DFT results

dimerized Ge(100) (2×1) with one Ge-H bond on every dimer atom vs. a-SiO2 with [OH] = 4.1 nm⁻², initial uptake of PH3 with no inhibitor, precursor supplied at 10 Pa by transition-state theory on ωB97M-V//r2SCAN+rVV10 (no better than guessing on published processes) (remark: r2SCAN+rVV10 missed its lab check on sticking probabilities; first steps on ideal surfaces, not a film's selectivity; one patch of a glass that a learned potential made; the limits are for a further step that takes 1 s or no time; the slab has a lower form; this approach missed its lab check on selectivity) => lower limit of log₁₀[r_uptake(H-terminated Ge)/r_uptake(SiO2)] at 400 °C 4.1, lower limit of log₁₀[r_uptake(H-terminated Ge)/r_uptake(SiO2)] at 500 °C 1.9, lower limit of log₁₀[r_uptake(H-terminated Ge)/r_uptake(SiO2)] at 600 °C 0.2, upper limit at 400 °C of log10(uptake rate on H-terminated Ge / uptake rate on SiO2) 8.3, upper limit at 500 °C of log10(uptake rate on H-terminated Ge / uptake rate on SiO2) 8.8, upper limit at 600 °C of log10(uptake rate on H-terminated Ge / uptake rate on SiO2) 8.2